Calculated properties

Formula & Space group & Case & Theory & Remark & Result \\
\hline
4H-CSi & - & P-C pair (P$_{C}$–C$_{i}$), 4H polytype, charge -1, on the C site with 4 Si at 1.88 to 1.90 Å, atom: P with 4 Si at 2.12 to 2.16 Å, part of the defect & r2SCAN ΔSCF & such values missed their lab check, which had only other elements & ΔE$_B$(P 2p) relative to P_Si (q = +1) -4.12 eV; P 2p BE shift due to initial-state effects, relative to the P-on-Si defect at q = +1 -4.00 eV; core-hole screening contribution to the P 2p binding-energy shift with respect to substitutional P_Si with charge +1 -0.12 eV \\
zinc-blende InP & - & vacancy-H pair (V$_{P}$–H$_{i}$), charge 0, atom: P with 4 In at 2.57 to 2.60 Å, 4.0 Å from the defect & HSE06 ΔSCF on r2SCAN geometries & such values missed their lab check, which had only other elements; one k-point can split like atoms by about 0.3 eV & ΔE$_B$(P 2p) relative to the perfect crystal 0.13 eV \\
zinc-blende Si$_{0.5}$Ge$_{0.5}$ & - & P-O pair (P$_{Ge}$–O$_{i}$), an ordered alloy, charge -1, atom: P with 4 Si at 2.28 to 2.39 Å and 1 O at 2.59 Å, part of the defect & r2SCAN ΔSCF & such values missed their lab check, which had only other elements; one k-point can split like atoms by about 0.3 eV & ΔE$_B$(P 2p) relative to P_Ge (q = +1) -1.32 eV; P 2p BE shift due to initial-state effects, relative to the P-on-Ge defect at q = +1 -1.32 eV; core-hole screening contribution to the P 2p binding-energy shift with respect to substitutional P_Ge with charge +1 0.00 eV \\
diamond-cubic Ge & Fd$\bar{3}$m, no. 227 & P-F pair (P$_{Ge}$–F$_{i}$), at the measured lattice, charge 0, atom: P with 4 Ge at 2.40 to 2.62 Å, part of the defect & r2SCAN ΔSCF & such values missed their lab check, which had only other elements; one k-point can split like atoms by about 0.3 eV & ΔE$_B$(P 2p) relative to P_Ge (q = +1) -0.59 eV; P 2p BE shift due to initial-state effects, relative to the P-on-Ge defect at q = +1 -0.59 eV; core-hole screening contribution to the P 2p binding-energy shift with respect to substitutional P_Ge with charge +1 0.00 eV \\
wurtzite GaN & - & P-H pair (P$_{N}$–H$_{i}$), charge -1, atom: P with 4 Ga at 2.20 to 2.25 Å, part of the defect & r2SCAN ΔSCF & such values missed their lab check, which had only other elements & ΔE$_B$(P 2p) relative to P_Ga (q = +2) -6.58 eV; P 2p BE shift due to initial-state effects, relative to the P-on-Ga defect at q = +2 -6.09 eV; core-hole screening contribution to the P 2p binding-energy shift with respect to substitutional P_Ga with charge +2 -0.49 eV \\
zinc-blende GaP & - & substitutional Si on the Ga site (Si$_{Ga}$), charge +1, atom: P with 1 Si at 2.28 Å and 3 Ga at 2.40 Å, 2.3 Å from the defect & PBEsol ΔSCF on r2SCAN geometries & such values missed their lab check, which had only other elements & ΔE$_B$(P 2p) relative to the perfect crystal 0.65 eV \\
beta-N$_4$Si$_3$ & - & P-O pair (P$_{Si}$–O$_{i}$), charge -1, atom: P with 1 O at 1.49 Å and 3 N at 1.66 to 1.69 Å, part of the defect & HSE06 ΔSCF on r2SCAN geometries & such values missed their lab check, which had only other elements & ΔE$_B$(P 2p) relative to P_Si (q = +1) -1.77 eV \\
Si2N2O & Cmc21 & P on Si's site next to interstitial H, charge 0, atom: P with 1 H at 1.42 Å, 1 O at 1.61 Å and 3 N at 1.69 to 1.89 Å, part of the defect & PBEsol ΔSCF on r2SCAN geometries & such values missed their lab check, which had only other elements & ΔE$_B$(P 2p) relative to P_Si (q = +1) -1.76 eV \\
α-quartz SiO2 & P3221 & Ge on Si's site next to P on Si's site, charge +1, atom: P with 4 O at 1.53 to 1.54 Å, part of the defect & r2SCAN ΔSCF & such values missed their lab check, which had only other elements & ΔE$_B$(P 2p) relative to P_Si (q = +1) -0.16 eV; P 2p BE shift due to initial-state effects, relative to the P-on-Si defect at q = +1 -0.11 eV; core-hole screening contribution to the P 2p binding-energy shift with respect to substitutional P_Si with charge +1 -0.05 eV \\
beta-Ga$_2$O$_3$ & C2/m, no. 12 & substitutional P on the O site (P$_{O}$), charge -1, on the O site with 3 Ga at 1.84 to 1.94 Å, atom: P with 5 Ga at 2.19 to 2.72 Å and 4 O at 2.82 Å, part of the defect & HSE06 ΔSCF on r2SCAN geometries & such values missed their lab check, which had only other elements & ΔE$_B$(P 2p) relative to P_Ga (q = +2) -8.07 eV \\
monoclinic HfO$_2$ & - & substitutional P on the O site (P$_{O}$), charge +1, on the O site with 3 Hf at 2.04 to 2.14 Å, atom: P with 1 O at 1.78 Å and 3 Hf at 2.48 to 2.56 Å, part of the defect & r2SCAN ΔSCF & such values missed their lab check, which had only other elements & ΔE$_B$(P 2p) relative to P_Hf (q = +1) -5.73 eV; P 2p BE shift due to initial-state effects, relative to the P-on-Hf defect at q = +1 -4.70 eV; core-hole screening contribution to the P 2p binding-energy shift with respect to substitutional P_Hf with charge +1 -1.03 eV \\
2H-MoS2 & P63/mmc & P on S's site next to a vacancy of S, 2H polytype, at the measured lattice, charge -1, atom: P with 3 Mo at 2.40 to 2.46 Å and 2 S at 3.07 to 3.09 Å, part of the defect & PBEsol ΔSCF on r2SCAN geometries & such values missed their lab check, which had only other elements & ΔE$_B$(P 2p) relative to P_S (q = -1) 0.04 eV \\